## amorphous Ga2O3, O atom (bonded to 3 Ga; 2.74 Å from the defect) at an O vacancy (charge +2; the missing O was bonded to 3 Ga; nearest metals Ga at 1.6 Å, Ga at 2.5 Å, Ga at 2.7 Å, Ga at 3.2 Å and Ga at 3.3 Å)
r²SCAN results
remark: such values missed their lab check; a learned potential made the glass
quadrupole coupling C_Q of ¹⁷O: 2.55 MHz
field-gradient asymmetry η: 0.83